First-principles data

Within HSE, a Si3≡Si• dangling bond near the HfSiO₄/Si(001) interface (0.6 Å into the Si from interface 1, the upper (001) face of Si against HfSiO4, total charge -1, reaction: Si-H + H in a bond of the channel → bare Si + H2) (remark: one path at one site in one model; the bonds that change differ from those named; an end point may not be fully relaxed; this method missed its lab check) is found to have an activation barrier in the forward direction of 0.92 eV, a reverse reaction barrier of 0.91 eV and an energy difference between final and initial states, E_f − E_i of 0.02 eV.
Within r²SCAN, an O atom (bonded to 2 In and 2 Zn; to 2 In and 1 Zn without the defect; 2.60 Å from the defect) at an O vacancy holding two H (charge 0; as one H on metal and a hydroxyl; the missing O was bonded to 3 In; nearest metals In at 2.0 Å, In at 2.2 Å, In at 2.3 Å, Zn at 3.0 Å and In at 3.2 Å) in a-InGaZnO₄ (remark: not checked against measurements; a learned potential made the glass; includes a lasting rearrangement of the glass; with the core hole its sign may differ) is found to have an initial-state chemical shift of the O 1s binding energy from its mean in the defect-free film of -0.21 eV and an initial-state O 1s core-level binding energy shift relative to the same atom in the defect-free structure of 0.73 eV.
a carbon dangling bond back-bonded to three silicon atoms near the interface of Al₂O₃ with the (0001) face of 4H-SiC (0.9 Å into the 4H-SiC from interface 2, the C face, (000-1), of 4H-SiC against Al2O3, total charge 0, reaction: C-H + H′2 → C-H′ + HH′) was studied in HISS (remark: one path at one site in one model; the same calculation in HSE06 missed its lab check), where its initial-state energy E_IS referenced to the isolated neutral passivated dangling bond and H₂(g) equals 0.46 eV and its final-state energy relative to the isolated neutral passivated site and gas-phase H₂ equals 0.45 eV.
Within HSE06 on r2SCAN geometries, an O atom (bonded to 1 In and 2 Ga; 2.79 Å from the defect) at an O vacancy holding one H (charge +1; as H on metal; the missing O was bonded to 1 In and 2 Ga; nearest metals Ga at 1.6 Å, Ga at 2.0 Å, In at 2.5 Å, Ga at 3.3 Å and Ga at 3.6 Å) in amorphous ternary oxide containing indium and gallium in a mole ratio of 1 to 5 (remark: such values missed their lab check; a learned potential made the glass) is found to have a ¹⁷O quadrupolar coupling constant C_Q of 4.40 MHz.
Within rev-vdW-DF2, the reaction Cu(hfac)(vtms)* → Cu(vtms)* + hfac* on Al-terminated θ-CuAl2(001) precovered with 1.6 hfac per nm² (1.83 nm² cell, hfac: hexafluoroacetylacetonate, vtms: vinyltrimethylsilane, SiC5H12) (remark: this method missed its lab check on clean surfaces' barriers; the layer rearranges into a higher form than its reference, and a lower one may exist) is found to have an E_TS relative to the gas-phase reactant of -1.50 eV.
Within binary-encounter-Bethe (BEB) theory on G0W0 levels//ωB97X-D3(BJ), gaseous AlMe2(OMe) (name: methoxodimethylaluminium) (remark: not checked against measurements) is found to have a total electron-impact ionization cross section Q_ion(100 eV) of 13.9 Å², a total electron-impact ionization cross section Q_ion(200 eV) of 11.0 Å², a total electron-impact ionization cross section Q_ion(500 eV) of 6.38 Å² and a total electron-impact ionization cross section Q_ion(1000 eV) of 3.86 Å².
Chromium on the boron site in boron nitride (BN) in F4̄3m, no. 216 (charge -1, spin 2, about Cs symmetry, nucleus: B with 4 N at 1.49 to 1.59 Å, 2.6 Å from the atom with the most spin, mean of 4 alike) was studied in DD-PBE0 on HSE06 geometries, where its ¹¹B isotropic HFCC equals 2.73 MHz, its axial part b of the boron-11 hyperfine tensor (where A∥ = a + 2b) equals 1.23 MHz, its e²qQ/h for ¹¹B equals -0.62 MHz and its site spin magnetisation (Voronoi-cell integration) equals 0.026 electrons.
Within r2SCAN+rVV10, rutile-type TiO₂ with 1 Lu on the Ti sublattice and 1 F on the O sublattice per 16-formula-unit cell (lowest-energy configuration found, relaxed to zero stress, space group Cm) (remark: not checked against measurements; the rutile cell can't hold a distortion that may lower it; 4f levels left out) is found to have a proportion of the valence band edge derived from oxygen states of 0.97, a Ti character of the CBM of 0.95 and an O character of the CBM of 0.05.
Within GGA-PBEsol, layered hexagonal AlN alloyed with Mg and Zr (8.33% and 8.33% of the cation sublattice, respectively), flat layers imposed (Al₄₀Mg₄Zr₄N₄₈ SQS supercell, one configuration, coherent with wurtzite (0001) at 0% biaxial strain) (remark: not checked against measurements) is found to have a ΔE vs. wurtzite film of 287.4 meV per formula unit.
Within PBEsol on HSE06 geometries, Ir on Ga's site in wurtzite GaN in P63mc (charge 0, spin 1, about Cs symmetry, nucleus: Ir with 4 N at 2.02 to 2.13 Å, part of the defect and with the most spin) is found to have a site spin magnetisation (Voronoi-cell integration) of 1.096 electrons.
the gas-phase dissociative electron attachment e⁻ + YCp2(SH) → YCp(SH) + Cp⁻ was studied in r2SCAN-D4//ωB97X-D3(BJ) (remark: not checked against measurements), where its thermodynamic threshold energy at 0 K equals 2.79 eV.
gas-phase ligand exchange between GaH₂(CH₃) and BH₃ to form GaH₃ and BH₂CH₃ was studied in r2SCAN-D4//ωB97X-D3(BJ) (remark: not checked against measurements), where its 298 K reaction enthalpy equals -26.0 kJ mol⁻¹.
Within r2SCAN+rVV10, the removal of one surface atom as H2O(g) on (001) surface of anatase TiO₂, initially clean, following adsorption of 7.0 HCl nm⁻² (in-plane supercell area: 1.28 nm2) (remark: not checked against measurements; a rebuilt layer, which a real surface needn't reach; an upper bound; the starting surface has a lower form) is found to have a removal energy at the easiest site found, with any ligands taken from the surface of 1.12 eV.
Within r2SCAN+rVV10, a shorted capacitor of tetragonal (P4mm) BaTiO3 (001) between Pt(001) electrodes (17 cation planes thick, ending in TiO2, fcc Pt strained to fit the film, abrupt single-domain model, with Al in place of all the outermost cations at its top interface, polarized toward the top interface, planes counted from the interface that the polarization points away from) (remark: not checked against measurements) is found to have an avg. cation Bader charge, cation plane no. 7 of 2.30 e, an avg. cation Bader charge, cation plane no. 8 of 1.56 e, an avg. cation Bader charge, cation plane no. 9 of 2.30 e, an avg. cation Bader charge, cation plane no. 10 of 1.56 e, an avg. cation Bader charge, cation plane no. 11 of 2.29 e and an avg. cation Bader charge, cation plane no. 12 of 1.56 e.
an isolated W adatom on Cu(111) with 25% Ge in the top layer was studied in r2SCAN+rVV10 (remark: functionals disagree on its spin; the added element's arrangement is assumed), where its distance to the closest Cu atom at the transition state for the easiest surface hop equals 2.37 Å, its adatom height at the transition state of the easiest hop, relative to the clean surface's outermost atom equals 1.66 Å, its q_Bader at the saddle point of the easiest hop equals 0.34 e and its abs(μ_spin) on the adatom (Hirshfeld, easiest-hop saddle) equals 3.22 μB.
Cobalt on the silicon site in sinoite (disilicon dinitride oxide) (charge 0, spin 5/2, about C1 symmetry, nucleus: O with 1 Si at 1.60 Å and 1 Co at 1.78 Å, 1.78 Å from the atom with the most spin) was studied in DD-PBE0 on HSE06 geometries, where its a_iso(¹⁷O) equals -20.7 MHz, its ¹⁷O dipolar hyperfine coupling T (A∥ = a_iso + 2T) equals -2.58 MHz, its C_Q(¹⁷O) equals -3.65 MHz and its site spin magnetisation (Voronoi-cell integration) equals 0.258 electrons.
A Zn atom (bonded to 2 C, and to N of the surface) of intact adsorbed ZnMe2 on clean TiN(100) (at a coverage of 0.86/nm²) was studied in r2SCAN+rVV10, where its Zn-C bond distance equals 1.98 Å, its Zn–N bond length to the surface equals 2.07 Å and its height along the surface normal, measured from the adsorbate-free slab's topmost heavy atom equals 2.0 Å.
Within r2SCAN+rVV10, the HCOOH adsorption complex on an isolated two-dimensional WS₂ single layer (molecular adsorbate, areal density 0.72 nm⁻²) is found to have a net charge of the adsorbed species by Bader partitioning of -0.02 e and a change in vacuum level on adsorption of -0.04 eV.
Within HSE06 on r2SCAN geometries, SrTiO₃ in the cubic Pm-3m structure with 12.5% of the Sr atoms replaced by Y (2.1×10²¹ cm⁻³) (neutral dopants in a periodic supercell, undoped r2SCAN lattice parameters, without SOC) (remark: this method missed its lab check; forms that distort the whole host were lower) is found to have a calculated ΔE_g on doping (host-like band edges) of 0.148 eV.
A surface O atom (bonded to 3 Hf, and to Cl of the adsorbate; 0.5 Å below the adsorbate-free surface's top heavy atom) beside intact adsorbed ClF3 on pristine (1̄11) facet of m-HfO₂ (at a coverage of 0.76/nm²) was studied in r2SCAN+rVV10 (remark: at best metastable, as a reacted form is lower), where its O-Hf bond length (min) equals 2.22 Å, its max. O-Hf bond distance equals 2.39 Å and its O–Cl bond length to the adsorbate equals 1.91 Å.
Within HSE06 ΔSCF on r2SCAN geometries, an O atom (neighbours Ga at 1.79 Å (which has 4 O), In at 2.01 Å (5 O), Zn at 2.03 Å (5 O); 2.15 Å from the defect) at an O vacancy holding one H (charge +1; as H on metal; the missing O was bonded to 2 In and 2 Ga; nearest metals In at 2.1 Å, Ga at 2.2 Å, Ga at 2.4 Å, In at 2.5 Å and Zn at 2.9 Å) in amorphous In-Ga-Zn oxide (In:Ga:Zn = 2:3:1) (remark: not checked against measurements; a learned potential made the glass; without the cell's charged background, about 0.2 eV higher per unit of positive charge) is found to have a ΔBE(O 1s) relative to the O mean in the defect-free film of -0.45 eV.
Within r2SCAN+rVV10, initially bare rutile GeO2(110), after adsorbing 1.9 HF per nm² (1.07 nm² cell) (remark: sensitive to the slab's thickness) is found to have a change in vacuum level on surface modification, aligned to the potential in the slab interior of -0.23 eV.
Within RPBE//rev-vdW-DF2, the reaction Rh(cod)(Cp)* → Rh(cyclo[CCH2CH2CHCHCH2CH2CH])(Cp)* + H* on Rh(211) precovered with 7.9 NH per nm² (1.78 nm² cell, cod: 1,5-cyclooctadiene) (remark: the reactant is unbound in this method, so this means little) is found to have an E_TS − E_IS, with the adsorbed reactant as initial state of 1.89 eV.
Within GGA-PBEsol, a perovskite superlattice with BaTiO₃ and BaSnO₃ layered parallel to the (111) plane (cation planes per layer: 2/2, cell: stress-free, space group: R3̄m, axes: pseudocubic a ≤ b ≤ c, T: 0 K, single domain, constant strain) (remark: the same calculation in r2SCAN+rVV10 missed its lab check) is found to have a static relative permittivity ε_r (lowest principal value) of 44.6, an intermediate principal static dielectric constant of 810 and a static dielectric constant ε_s (largest principal component) of 810.
Within CCSD(T)//ωB97X-D3(BJ), the gas-phase oxidative addition Pt(CH3)2(CO)2 + CH4 → PtH(CH3)3(CO)2 (remark: the same calculation in ωB97M-V missed its lab check on transition metals' reaction enthalpies; the path may end in a higher isomer of the product) is found to have a 298 K reaction enthalpy of 129.4 kJ mol⁻¹.
Within HSE, zinc on the gallium site paired with silicon on the gallium site in ZB gallium arsenide (most favourable atomic arrangement for each defect charge) is found to have a hydrostatic strain-induced shift in formation energy for charge state q = 0 at ΔV/V = -1.5% of -30 meV, a hydrostatic strain-induced shift in formation energy for charge state q = 0 at ΔV/V = +1.5% of 28 meV, a formation energy shift for q = 0 under -2% in-plane biaxial strain on (001), energetically preferred orientation of -52 meV, a formation energy shift for q = 0 under +2% in-plane biaxial strain on (001), energetically preferred orientation of 34 meV, an E_form(ε = -1%) − E_form(ε = 0), uniaxial σ ∥ [110], q = 0, lowest-energy orientation of -12 meV and an E_form(ε = +1%) − E_form(ε = 0), uniaxial σ ∥ [110], q = 0, lowest-energy orientation of 8 meV.
Within LC-ωPBE-D3(BJ)/SMD//B3LYP-D4, H₂SO₅-mediated oxidation of the SiGe model compound GeH₂(SiH₃)–H at the Ge–H bond in water (3 more explicit waters, c(etchant) = 1 mol/L, etchant preassembled, oxidation in one step) (remark: this method missed its lab check; B3LYP-D4 and ωB97M-V disagree, so the saddle may be misplaced; ωB97M-V's barriers for Ge and SiGe are far above those from measured etch rates) is found to have a ΔG‡(25 °C, largest rise from reactants or any earlier minimum) of 150.6 kJ mol⁻¹ and a per-bond log10 TST rate (rate in s⁻¹) for 1 M preassociated etchant at T = 25 °C of -13.6.
An isolated 1.38 nm thick (010) slab of palladium monosilicide (PdSi) in Pnma, no. 62 (conduction along [001] at 300 K, 8 atomic planes thick) was studied in RPBE on rescaled r2SCAN geometries (remark: not checked against measurements), where its width-normalised ballistic conductance for a chemical potential shift of -0.2 eV equals 4.90 G₀/nm, its width-normalised ballistic conductance for a chemical potential shift of -0.1 eV equals 5.32 G₀/nm, its width-normalised ballistic conductance for a chemical potential shift of +0.1 eV equals 6.12 G₀/nm and its width-normalised ballistic conductance for a chemical potential shift of +0.2 eV equals 6.88 G₀/nm.
The ligand transfer F* + SiCl4 → Cl* + SiFCl3, which hands Cl to a top Al atom (originally bonded to 3 O and 3 F; already with 2 Cl in place of as many F) on fluorinated α-Al₂O₃(0001) with 15.3 F/nm² (in-plane supercell area: 1.37 nm2) was studied in transition-state theory on HSE06-D3(BJ)//r2SCAN+rVV10 (remark: r2SCAN+rVV10 missed its lab check on barriers; a higher saddle may lie on the way; a lower path may exist; a surface atom is also pulled from its site), where its log10 of the pseudo-first-order rate constant in s⁻¹ per free site, from the gas at 1 Torr and 150 °C equals -26.0, its log10 of the pseudo-first-order rate constant in s⁻¹ per free site, from the gas at 1 Torr and 250 °C equals -20.4, its log10 of the pseudo-first-order rate constant in s⁻¹ per free site, from the gas at 1 Torr and 350 °C equals -16.6, its log10(k/s⁻¹) from the adsorbed state at 150 °C equals -20.2, its log10(k/s⁻¹) from the adsorbed state at 250 °C equals -13.7 and its log10(k/s⁻¹) from the adsorbed state at 350 °C equals -9.3.
the V_Si-H complex near the interface of SiO₂ on polar 4H-SiC faces (4H-SiC(0001) Si-face/SiO₂, interface no. 1, 0.7 Å on the semiconductor side) was studied in HISS (remark: one site in one model; shallow levels aren't counted; the passivant doesn't stay bonded at the defect; the defect moves or rebonds away from this site; includes a wider rearrangement of the stack; its depth differs with its charge; a broken-symmetry spin state), where its thermodynamically stable charge state with E_F at the 4H-SiC valence band maximum equals 3 e and its lowest-formation-energy charge state at the 4H-SiC conduction band minimum equals -3 e.
The substitutional-interstitial Cu-O pair (Cu on the Mo site) in molybdenum (Mo) in Im3̄m, no. 229 (supercell of 108 sites, d_pair = 1.96 Å, no host neighbors in common, CN(O–Mo) = 5) was studied in RPBE on rescaled r2SCAN geometries (remark: not checked against measurements; the interaction reaches far, so further shells and periodic images may matter), where its pair binding energy (positive when binding is favorable) equals 0.873 eV.
Within LC-ωPBE-D3(BJ)/SMD//B3LYP-D4, the aqueous cleavage of the Si-O bond of Si(OH)3-OB(OH)3⁻ (a cluster model of borosilicate glass) by HF with HCl (3 more waters included explicitly, 1 mol dm⁻³ etchant with its components already associated, proceeds associatively) (remark: this method missed its lab check) is found to have a G(reactant complex) − G(separated reactants) at 25 °C of -27.4 kJ mol⁻¹, a Gibbs free energy of the first transition state (Si-F bond formation) relative to the separated reactants at 25 °C of 18.3 kJ mol⁻¹, a Gibbs free energy of the first intermediate (adduct) relative to the separated reactants at 25 °C of 0.5 kJ mol⁻¹, a Gibbs free energy change from the separated reactants to the second intermediate, an adduct, at 25 °C of -11.0 kJ mol⁻¹, a free energy of the third activated complex (H transfer) relative to the sum of the individual reactant free energies at 25 °C of 9.4 kJ mol⁻¹ and a Gibbs free energy change for forming the third intermediate (adduct) from the isolated reactants at 25 °C of -3.5 kJ mol⁻¹.